Calculated properties

1. Ba2InNbO6 (barium indium niobate) (P4/mmm), +2% biaxial strain in the (001) plane: GGA-PBEsol (remark: doubtful: the gap is so narrow that the bands may be inverted) electron effective mass 0.46 m₀
2. hexagonal GST-147 (P-3m1), -2% biaxial strain in the (0001) plane: rVV10 (remark: doubtful: the gap is so narrow that the bands may be inverted) electron effective mass 0.10 m₀
3. SnMgSiGeN4 (Cm), +2% biaxial strain in the (001) plane: mBJ electron effective mass 0.76 m₀
4. LiBaBiTeO6 (F-43m): LDA+U electron effective mass 0.28 m₀
5. KAg2PS4 (I-42m): GLLB-SC electron effective mass 0.26 m₀
6. Zn4S3Te (Cm): AM05 electron effective mass 0.16 m₀
7. ordered CsPbCl1.5Br1.5 (P-4m2), at 2 GPa: PBE+D3(BJ) electron effective mass 0.20 m₀
8. 15R-silicon carbide (R3m): GFN1-xTB (tight binding) electron effective mass 0.55 m₀; vs observed: electron mass 1 m_e (15R)
9. ordered Cd0.5Hg0.25Zn0.25S (P3m1): TPSS electron effective mass 0.11 m₀
10. SnGeSiSe6 (P2), +0.8% biaxial strain in the (100) plane: GGA-PBEsol (remark: doubtful: the gap is so narrow that the bands may be inverted) electron effective mass 0.08 m₀
11. Al2PAs (P3m1), +2% uniaxial strain along [0001]: GGA-PBE electron effective mass 0.34 m₀
12. Ba2PbTiO6 (Pmm2), -2.4% uniaxial strain along [100]: r²SCAN electron effective mass 0.28 m₀